{"formula": "iron tin germanide Fe3SnGe", "sg": "R-3m", "case": "(0001) face, slab: large", "xc": "RPBE", "RPBE adsorption energy of O [eV]": -0.07}
{"formula": "NaLiPt4Al8 intermetallic", "sg": "R-3m", "xc": "r²SCAN", "ρ [g/cm³]": 7.26, "energy above the convex hull of competing phases [meV per atom]": 45, "cohesion energy [eV atom⁻¹]": 4.71, "DOS at the Fermi level [per eV per atom]": 0.31}
{"formula": "Hf3ZrC3N", "sg": "P63mc", "xc": "r²SCAN", "ρ [g/cm³]": 11.30, "energy above the convex hull of competing phases [meV per atom]": 54, "cohesion energy [eV atom⁻¹]": 7.83, "DOS at the Fermi level [per eV per atom]": 0.23}
{"formula": "palladium silver selenide PdAg2Se", "sg": "Cmcm", "xc": "r²SCAN", "E_form [eV atom⁻¹]": -0.16}
{"formula": "SbTe5", "sg": "P-3m1", "xc": "r²SCAN+D4", "ρ [g/cm³]": 6.36, "energy above the convex hull of competing phases [meV per atom]": 46}
{"formula": "lanthanum magnesium antimonide LaMg3Sb3", "sg": "R-3", "xc": "r²SCAN+rVV10", "compression modulus [GPa]": 43}
{"formula": "La2Tl", "sg": "I4/mcm", "xc": "a learned potential, on a structure that the potential relaxed and DFT didn't", "volume after relaxation with a machine-learning interatomic potential instead of DFT [Å³ per atom]": 34.15, "ΔEf with both energy and relaxation from an ML potential instead of DFT [eV atom⁻¹]": -0.336, "ΔE_MLIP vs. competing phases (MLIP-relaxed, not DFT-relaxed) [meV per atom]": 77}
{"formula": "LiAgAuTaO4", "sg": "P2/c", "xc": "HSE06", "E_form [eV atom⁻¹]": -1.75}
{"formula": "SbAs", "sg": "R3m", "xc": "r²SCAN+D4", "shear modulus μ [GPa]": 29, "Young's modulus [GPa]": 71}
{"formula": "magnesium aluminum molybdenum oxide MgAl7Mo8O24", "sg": "P1", "xc": "r²SCAN+U", "average volume per atom [Å³ per atom]": 12.0}
{"formula": "Mg2Sc7InZrTe14Se2", "sg": "R3m", "xc": "r²SCAN", "ρ [g/cm³]": 4.92, "energy above the convex hull of competing phases [meV per atom]": 18, "cohesion energy [eV atom⁻¹]": 4.13}
{"formula": "calcium magnesium sulfide CaMgS2", "sg": "R-3m", "case": "(10-14) face", "xc": "r²SCAN", "E_vac − E_VBM [eV]": 5.28}
{"formula": "PaSiSe", "sg": "Pnma", "xc": "r²SCAN", "ρ [g/cm³]": 8.37, "energy above the convex hull of competing phases [meV per atom]": 121, "cohesion energy [eV atom⁻¹]": 5.51}
{"formula": "Y6Ni16Ge7", "sg": "Fm-3m", "xc": "r²SCAN", "ρ [g/cm³]": 7.86, "energy above the convex hull of competing phases [meV per atom]": 48, "cohesion energy [eV atom⁻¹]": 4.89, "DOS at the Fermi level [per eV per atom]": 0.73}
{"formula": "LiMgCd3Zn3InS9", "sg": "Pm", "xc": "r²SCAN+rVV10", "calculated bandgap [eV]": 1.92}
{"formula": "hydronium nitrate ((H3O)NO3)", "sg": "R3", "xc": "r²SCAN+rVV10", "net spin moment [μB/atom]": 0.00}
{"formula": "CsTa10Nb4W12S4", "sg": "P4/mmm", "xc": "r²SCAN", "mean specific surface energy of the Wulff polyhedron [J/m2]": 0.63, "area fraction of the dominant facet family in the Wulff shape [%]": 81, "flatness of the equilibrium crystal shape": 8.16, "elongation of the Wulff polyhedron": 1, "particle sphericity from the Wulff construction": 0.48}
{"formula": "TiSi2O6", "sg": "I-42d", "xc": "HSE06", "calculated Eg (direct) [eV]": 6.21, "ρ [g/cm³]": 2.01, "energy above the convex hull of competing phases [meV per atom]": 39}
{"formula": "La32RuBi15Sb16", "sg": "Pm-3m", "xc": "r²SCAN+rVV10", "net spin moment [μB/atom]": 0.00}
{"formula": "LiCu4O5", "sg": "I4/m", "case": "no spin", "xc": "r²SCAN", "average volume per atom [Å³ per atom]": 10.0}
{"formula": "SrCaHf2O6", "sg": "R3", "case": "(01-12) surface", "xc": "r²SCAN+rVV10", "surface energy σ [J/m2]": 1.52}
{"formula": "Ta9C2N7", "sg": "R-3m", "xc": "r²SCAN", "compression modulus [GPa]": 352}
{"formula": "cesium calcium hydride Cs2CaH4", "sg": "I4/mmm", "xc": "r²SCAN+rVV10", "shear modulus μ [GPa]": 11, "Young's modulus [GPa]": 26}
{"formula": "lithium beryllium indium telluride LiBe2InTe4", "sg": "I-4", "xc": "PBEsol-1/2", "difference between the minimum direct gap and the fundamental gap in PBEsol-1/2 [eV]": 0.02}